## amorphous In-Zn-O with In:Zn = 1:5, O atom (bonded to 2 In and 2 Zn at 2.00 to 2.19 Å), defect-free, melt-quenched sample 6
HSE06 on r2SCAN geometries results
remark: such values missed their lab check; a learned potential made the glass
NQCC C_Q for ¹⁷O: -2.78 MHz

## amorphous InGaZnO4 cooled from the melt at 270 K/ps, O atom (bonded to 3 In and 1 Zn; 3.43 Å from the defect) at an O vacancy with one H 4.6 Å away (charge +1; as H on metal; the missing O was bonded to 1 In and 3 Zn; the metals nearest to the vacant site are Zn at 1.9 Å, Zn at 2.3 Å, In at 2.6 Å, Zn at 2.9 Å and Ga at 3.2 Å)
DFT-r2SCAN results
remark: such values missed their lab check; a learned potential made the glass; includes a lasting rearrangement of the glass
NQCC C_Q for ¹⁷O: 3.06 MHz
η (EFG): 0.27

## amorphous In-Ga-Zn-O (In:Ga:Zn = 1:4:1), O atom (bonded to 2 In, 1 Ga and 1 Zn; 2.68 Å from the defect) at an O vacancy (charge 0; the missing O was bonded to 1 In and 2 Ga; nearest metals In at 1.2 Å, Ga at 1.6 Å, Ga at 3.2 Å, Ga at 3.3 Å and Ga at 3.4 Å)
LAK on r2SCAN geometries results
remark: such values missed their lab check; a learned potential made the glass; includes a lasting rearrangement of the glass
NQCC C_Q for ¹⁷O: -2.71 MHz

## amorphous In-Zn oxide (In:Zn = 5:1), O atom (bonded to 3 In and 1 Zn; 3.45 Å from the defect) at an O vacancy (charge 0; the missing O was bonded to 2 In and 1 Zn; nearest metals Zn at 1.7 Å, In at 2.1 Å, In at 2.5 Å, Zn at 2.7 Å and In at 3.0 Å)
HSE06 on r2SCAN geometries results
remark: such values missed their lab check; a learned potential made the glass; it may ionize in a larger cell
NQCC C_Q for ¹⁷O: 5.81 MHz

## amorphous In-Ga-O with In:Ga = 3:1, O atom (bonded to 3 In; to 4 In without the defect; 3.35 Å from the defect) at interstitial H (charge -1; as a hydroxyl; nearest metals In at 2.6 Å, In at 2.6 Å, In at 3.0 Å, In at 3.0 Å and Ga at 3.2 Å)
HSE06 on r2SCAN geometries results
remark: such values missed their lab check; a learned potential made the glass; it may ionize in a larger cell; metals trap two of the electrons, and in HSE06 such forms are almost never as stable as charge +1; includes a lasting rearrangement of the glass
NQCC C_Q for ¹⁷O: 5.47 MHz

## amorphous In-Ga-Zn oxide (In:Ga:Zn = 3:2:1), O atom (bonded to 2 In and 1 Ga; 3.01 Å from the defect) at an O vacancy with one H 3.5 Å away (charge -1; as H on metal; the missing O was bonded to 1 Ga and 3 Zn; the metals nearest to the vacant site are Zn at 1.5 Å, Ga at 1.7 Å, Zn at 2.0 Å, In at 3.3 Å and Ga at 3.5 Å)
HSE06 on r2SCAN geometries results
remark: such values missed their lab check; a learned potential made the glass; metals trap two of the electrons, and in HSE06 such forms are almost never as stable as charge +1
NQCC C_Q for ¹⁷O: 5.46 MHz

## amorphous In-Ga-O with In:Ga = 1:5, O atom (bonded to 3 Ga; 2.68 Å from the defect) at an O vacancy with one H 2.9 Å away (charge -1; as H on metal; the missing O was bonded to 4 Ga; the metals nearest to the vacant site are Ga at 1.4 Å, Ga at 1.5 Å, Ga at 2.4 Å, Ga at 3.5 Å and Ga at 3.8 Å)
DFT-r2SCAN results
remark: such values missed their lab check; a learned potential made the glass; metals trap two of the electrons, and in HSE06 such forms are almost never as stable as charge +1
NQCC C_Q for ¹⁷O: 5.48 MHz
η (EFG): 0.33

## amorphous In-Zn oxide (In:Zn = 1:3), O atom (bonded to 2 In and 1 Zn at 1.97 to 2.13 Å), defect-free, quenched sample 6
DFT-r2SCAN results
remark: such values missed their lab check; a learned potential made the glass
NQCC C_Q for ¹⁷O: 2.87 MHz
η (EFG): 0.64

## amorphous Ga-Zn-O with Ga:Zn = 1:2, O atom (neighbours Ga at 1.89 Å (which has 3 O), Zn at 1.91 Å (4 O), Zn at 2.01 Å (4 O); 3.41 Å from the defect) at an O vacancy holding one H (charge -1; as H on metal; the missing O was bonded to 1 Ga and 3 Zn; nearest metals Ga at 1.7 Å, Zn at 1.9 Å, Zn at 2.1 Å, Zn at 2.3 Å and Ga at 3.5 Å)
HSE06 on r2SCAN geometries results
remark: such values missed their lab check; a learned potential made the glass; metals trap two of the electrons, and in HSE06 such forms are almost never as stable as charge +1
NQCC C_Q for ¹⁷O: 4.54 MHz
η (EFG): 0.73

## amorphous In-Zn oxide (In:Zn = 1:1), O atom (bonded to 4 In; 3.45 Å from the defect) at an O vacancy holding one H (charge -1; as H on metal; the missing O was bonded to 1 In and 3 Zn; nearest metals Zn at 2.2 Å, Zn at 2.2 Å, Zn at 2.2 Å, In at 2.3 Å and Zn at 2.7 Å)
LAK on r2SCAN geometries results
remark: such values missed their lab check; a learned potential made the glass; it may ionize in a larger cell; metals trap two of the electrons, and in HSE06 such forms are almost never as stable as charge +1
NQCC C_Q for ¹⁷O: 1.39 MHz

## amorphous In-Ga oxide (In:Ga = 2:1), O atom (bonded to 2 In and 1 Ga; 2.59 Å from the defect) at an O vacancy holding one H (charge -1; as H on metal; the missing O was bonded to 1 In and 2 Ga; nearest metals In at 1.7 Å, Ga at 1.9 Å, Ga at 2.4 Å, In at 3.2 Å and Ga at 3.4 Å)
LAK on r2SCAN geometries results
remark: such values missed their lab check; a learned potential made the glass; it may ionize in a larger cell; metals trap two of the electrons, and in HSE06 such forms are almost never as stable as charge +1
NQCC C_Q for ¹⁷O: 4.89 MHz

## amorphous Ga2O3, O atom (bonded to 3 Ga; 2.89 Å from the defect) at an O vacancy (charge +2; the missing O was bonded to 3 Ga; nearest metals Ga at 1.9 Å, Ga at 2.4 Å, Ga at 2.7 Å, Ga at 3.0 Å and Ga at 3.2 Å)
DFT-r2SCAN results
remark: such values missed their lab check; a learned potential made the glass
NQCC C_Q for ¹⁷O: 6.21 MHz
η (EFG): 0.15

## amorphous In-Zn-O with In:Zn = 1:2, O atom (of a hydroxyl; neighbours Zn at 1.93 Å (which has 4 O), Zn at 2.00 Å (5 O); H at 0.962 Å; 0.96 Å from the defect) at interstitial H (charge -1; as a hydroxyl; nearest metals Zn at 2.4 Å, Zn at 2.5 Å, In at 2.9 Å, Zn at 3.0 Å and In at 3.1 Å)
LAK on r2SCAN geometries results
remark: such values missed their lab check; a learned potential made the glass; it may ionize in a larger cell; metals trap two of the electrons, and in HSE06 such forms are almost never as stable as charge +1; includes a lasting rearrangement of the glass
NQCC C_Q for ¹⁷O: -7.83 MHz
η (EFG): 0.23

## amorphous Ga-Zn-O with Ga:Zn = 1:1, O atom (bonded to 2 Ga and 1 Zn; 2.90 Å from the defect) at an O vacancy (charge +2; the missing O was bonded to 2 Ga and 1 Zn; nearest metals Zn at 2.0 Å, Ga at 2.2 Å, Ga at 2.9 Å, Zn at 3.3 Å and Ga at 3.5 Å)
DFT-r2SCAN results
remark: such values missed their lab check; a learned potential made the glass
NQCC C_Q for ¹⁷O: 5.15 MHz
η (EFG): 0.37

## amorphous In-Ga-Zn-O (In:Ga:Zn = 2:1:1), O atom (bonded to 2 In and 1 Ga; 3.02 Å from the defect) at interstitial H (charge -1; as a hydroxyl; nearest metals Zn at 2.4 Å, Zn at 2.4 Å, Ga at 2.8 Å, In at 2.9 Å and Ga at 3.0 Å)
LAK on r2SCAN geometries results
remark: such values missed their lab check; a learned potential made the glass; it may ionize in a larger cell; metals trap two of the electrons, and in HSE06 such forms are almost never as stable as charge +1
NQCC C_Q for ¹⁷O: 4.96 MHz

## amorphous In-Ga-Zn-O (In:Ga:Zn = 5:1:3), O atom (bonded to 3 In and 1 Zn at 1.98 to 2.28 Å), defect-free, melt-quenched sample 5
HSE06 on r2SCAN geometries results
remark: such values missed their lab check; a learned potential made the glass
NQCC C_Q for ¹⁷O: -1.23 MHz